low-density amorphous SiO$_{2}$, one Cl2 molecule, at one cell's bottleneck, in a ring of 8 Si and 8 O atoms, centred 2.86 Å from the nearest atom of the undisturbed glass, closest contact Cl to O 2.93 Å, at the transition state
functional: r2SCAN+rVV10
remark: the glass is a bond-switching model
net Bader charge on the molecule: 0.01 e
molecular bond length d: 1.976 Å
maximum displacement magnitude among the glass matrix atoms: 0.19 Å
glass deformation energy E$_{def}$: 0.08 eV

organosilicate glass (SiCOH) with two methyl groups to three Si (modelled as Si27C18O45H54), one CO2 molecule, at one cell's bottleneck, centred 1.68 Å from the nearest atom of the undisturbed glass, closest contact O to H 2.33 Å, at the transition state
functional: r2SCAN+rVV10
remark: the glass is a bond-switching model
net Bader charge on the molecule: -0.03 e
greatest distance between bonded atoms of the molecule: 1.168 Å
maximum displacement magnitude among the glass matrix atoms: 1.21 Å
glass deformation energy E$_{def}$: 0.29 eV